Simulation summary

formula & symmetry & theory & result \\
\hline
cadmium pyrosulfate & P2$_1$/c & r²SCAN & closest S–O contact distance 1.44 Å; closest Cd–O contact distance 2.26 Å \\
Sn4BiSb5 & I4/mmm & r2SCAN+rVV10 & closest Sn–Sb contact distance 3.02 Å; closest Bi–Sb contact distance 3.08 Å \\
C$_9$H$_{20}$N$_2$O$_4$ & Cmc2$_1$ & r2SCAN+rVV10 & closest H–O contact distance 0.98 Å; closest H–N contact distance 1.04 Å; closest C–H contact distance 1.09 Å; closest O–N contact distance 1.24 Å; closest C–N contact distance 1.52 Å \\
I$_2$InTl & Amm2 & r2SCAN+rVV10 & closest In–I contact distance 3.10 Å; closest Tl–I contact distance 3.43 Å \\